Q: What does DFT (r2SCAN) give for the (40-1) surface plane of B4C (Cm) (remark: may be polar)?
A: The surface energy is 3.6 J/m².

Task: estimate the DFT (r2SCAN) result for the (01-15) surface of NiIr (R-3m).
Answer: surface energy 2.6 J/m²

Task: estimate the DFT (r2SCAN) result for the (221) surface plane of Lu3Sc5Ni8 (Pm-3m) (no spin).
Answer: surface energy 1.6 J/m²

Task: estimate the DFT (r2SCAN) result for the (001) surface plane of NaLiMn2As2 (P4/nmm).
Answer: surface energy 0.3 J/m²

Task: estimate the r²SCAN+rVV10 result for the (103) surface plane of Y2Rh2IrAuHg2 (Pmmm).
Answer: surface energy 1.7 J/m²

Task: estimate the DFT (r2SCAN) result for the (11-20) surface plane of CaSi10N14 (P3m1).
Answer: surface energy 2.1 J/m²

Task: estimate the DFT (r2SCAN) result for the (11-20) surface of CaSiO3 (R-3).
Answer: surface energy 1.0 J/m²

Q: What does r²SCAN+rVV10 give for the (001) surface plane of BiTaCl8 (Pnma)?
A: The surface energy is 0.1 J/m².